Calculated properties

monoclinic NiWO$_4$, start: r²SCAN
functional: spin-polarised G₀W₀@r2SCAN
r²SCAN-based G₀W₀ offset of the lowest unoccupied d level above the conduction band edge: 0.00 eV

CaMnF6 (R-3), start: r²SCAN
functional: spin-polarised G₀W₀@r2SCAN
r²SCAN-based G₀W₀ offset of the lowest unoccupied d level above the conduction band edge: 0.00 eV

MgMo2O4 (Fd-3m), start: r²SCAN
functional: spin-polarised G₀W₀@r2SCAN
r²SCAN-based G₀W₀ offset of the lowest unoccupied d level above the conduction band edge: 0.00 eV

double perovskite NiMnSc$_2$O$_6$, start: r²SCAN
functional: spin-polarised G₀W₀@r2SCAN
r²SCAN-based G₀W₀ offset of the lowest unoccupied d level above the conduction band edge: 0.00 eV

Mg4VO5 (I4/m), start: r²SCAN
functional: spin-polarised G₀W₀@r2SCAN
r²SCAN-based G₀W₀ offset of the lowest unoccupied d level above the conduction band edge: 1.60 eV

FeTiTaO$_6$ (P4$_2$nm), start: r²SCAN
functional: spin-polarised G₀W₀@r2SCAN
r²SCAN-based G₀W₀ offset of the lowest unoccupied d level above the conduction band edge: 0.00 eV

BiMg$_2$FeO$_6$ (R3), start: r²SCAN
functional: spin-polarised G₀W₀@r2SCAN
r²SCAN-based G₀W₀ offset of the lowest unoccupied d level above the conduction band edge: 0.42 eV

AgCr$_3$O$_8$ (C2/m), start: r²SCAN
functional: spin-polarised G₀W₀@r2SCAN
r²SCAN-based G₀W₀ offset of the lowest unoccupied d level above the conduction band edge: 0.00 eV

CuV$_2$O$_6$ (P-1), start: r²SCAN
functional: spin-polarised G₀W₀@r2SCAN
r²SCAN-based G₀W₀ offset of the lowest unoccupied d level above the conduction band edge: 0.00 eV

Sc$_6$IrO$_{12}$ (R-3), start: r²SCAN
functional: spin-polarised G₀W₀@r2SCAN
r²SCAN-based G₀W₀ offset of the lowest unoccupied d level above the conduction band edge: 0.00 eV

Na3Fe3TiO8 (P2/m), start: r²SCAN
functional: spin-polarised G₀W₀@r2SCAN
r²SCAN-based G₀W₀ offset of the lowest unoccupied d level above the conduction band edge: 0.00 eV

CoMn$_2$O$_4$ (I4$_1$/amd), start: r²SCAN
functional: spin-polarised G₀W₀@r2SCAN
r²SCAN-based G₀W₀ offset of the lowest unoccupied d level above the conduction band edge: 0.00 eV

CrOF (Pmmn), start: r²SCAN
functional: spin-polarised G₀W₀@r2SCAN
r²SCAN-based G₀W₀ offset of the lowest unoccupied d level above the conduction band edge: 0.00 eV

SrNi$_2$(AsO$_4$)$_2$ (R-3), start: r²SCAN
functional: spin-polarised G₀W₀@r2SCAN
r²SCAN-based G₀W₀ offset of the lowest unoccupied d level above the conduction band edge: 0.56 eV